AuAg₂Sn in I4̄m2 by DFT-LDA => volume 17.7 Å³ per atom
Sc₈Li₃Mg in Cm by DFT (PBEsol) => density of states within about 0.4 eV of the Fermi level 1.334 states/eV per atom, highest zone-centre vibration of the computed cell 323.2 cm⁻¹